Computed values

GdAgHg<sub>7</sub>Cd<sub>3</sub>Te<sub>4</sub>Se<sub>8</sub> (space group P1)
functional: r²SCAN+rVV10
formation energy per atom: -0.44 eV/atom

Ni<sub>2</sub>CuIn<sub>6</sub> (space group I4/mcm)
functional: DFT (r2SCAN)
formation energy per atom: -0.10 eV/atom

PbWO<sub>4</sub> (PWO) (space group P2<sub>1</sub>/m)
functional: hybrid DFT (HSE06)
formation energy per atom: -1.86 eV/atom
measured: PbWO4 (I41/a): formation enthalpy -1122 kJ/mol, or -1.938 eV/atom (298 K)

MgMo<sub>3</sub>C<sub>3</sub> (space group Pm-3m)
functional: DFT (r2SCAN)
formation energy per atom: 0.22 eV/atom

SrLa<sub>4</sub>O<sub>7</sub> (space group C2/m)
functional: hybrid DFT (HSE06)
formation energy per atom: -3.30 eV/atom

Cu<sub>12</sub>AsSe<sub>3</sub>S<sub>2</sub> (space group P-1)
functional: DFT (PBEsol)
formation energy per atom: -0.07 eV/atom

LaGe (lanthanum monogermanide) (space group Cmcm)
functional: DFT (r2SCAN)
formation energy per atom: -0.94 eV/atom

PdAg<sub>4</sub>Au<sub>7</sub> (space group P-3m1)
functional: DFT (r2SCAN)
formation energy per atom: -0.05 eV/atom

ordered Sc<sub>2</sub>Te<sub>2.5</sub>Se<sub>0.5</sub> (space group C2/m)
functional: r²SCAN+rVV10
formation energy per atom: -1.44 eV/atom

LiCd2AlTe4 (space group I-42m)
functional: hybrid DFT (HSE06)
formation energy per atom: -0.73 eV/atom

TlLu<sub>7</sub>Ge<sub>4</sub>O<sub>20</sub> (space group Pc)
functional: DFT (r2SCAN)
formation energy per atom: -2.89 eV/atom

GaCrO<sub>4</sub> (space group C2/m)
functional: DFT (r2SCAN)
formation energy per atom: -1.92 eV/atom

Ag<sub>3</sub>Cd<sub>2</sub>ScSn<sub>12</sub>Te<sub>18</sub> (space group P2/m)
functional: DFT (r2SCAN)
formation energy per atom: -0.32 eV/atom

Cu<sub>12</sub>Al<sub>13</sub>Ge<sub>3</sub>O<sub>31</sub>(OH) (space group Pm)
functional: r²SCAN+U+rVV10
formation energy per atom: -2.29 eV/atom

GeAs (germanium arsenide) (space group R-3m)
functional: DFT (r2SCAN)
formation energy per atom: 0.07 eV/atom

Sr<sub>5</sub>Bi<sub>2</sub>Te<sub>2</sub> (space group R3)
functional: r²SCAN+rVV10
formation energy per atom: -1.49 eV/atom

Cs<sub>3</sub>Li<sub>2</sub>AlAs<sub>2</sub>Te (space group Cmme)
functional: r²SCAN+rVV10
formation energy per atom: -0.94 eV/atom

Sr2Mg2CuAs3 (space group P63/mmc)
functional: r²SCAN+rVV10
formation energy per atom: -1.07 eV/atom

MoSb<sub>2</sub>O<sub>8</sub> (space group P2<sub>1</sub>)
functional: r²SCANh
formation energy per atom: -1.59 eV/atom

LuPd (space group Cmcm)
functional: r²SCAN+rVV10
formation energy per atom: -0.94 eV/atom

Al3MoO6 (space group R-3)
functional: r²SCAN+U
formation energy per atom: -3.01 eV/atom

Mg<sub>2</sub>FeIr<sub>2</sub> (space group I4/mmm)
functional: DFT (r2SCAN)
formation energy per atom: -0.29 eV/atom

Mg<sub>2</sub>CdZn<sub>2</sub>S<sub>5</sub> (space group I-4m2)
functional: DFT (r2SCAN)
formation energy per atom: -1.21 eV/atom

V<sub>17</sub>S<sub>32</sub> (space group P-3m1)
functional: DFT (r2SCAN)
formation energy per atom: -1.06 eV/atom